Computed values

Mo2SSe2Te in R3m, -1.2% biaxial strain in the (0001) plane by HSE06+D3(BJ) => calculated band gap 1.10 eV
Sn7Ge3PbSi in P3m1, at 3 GPa by HSE => calculated band gap 0.00 eV
BaCN2 in #166, biaxially strained by +1% in the (0001) plane by GW (G0W0@r²SCAN) => calculated band gap 4.58 eV
Hg2Mg4SeTe5 in #156, +1.6% uniaxial deformation along [11-20], cell otherwise fixed by HSE => calculated band gap 0.66 eV